{"compound": "gas-phase reaction Cu(acac)2 → Cu(acac)(CH3) + CH3C(O)CHCO", "system": "acac: acetylacetonate", "method": "optB88-vdW//PBE0-D3(BJ)", "remark": "not checked against measurements", "reaction enthalpy at 298 K [kJ/mol]": 231.9}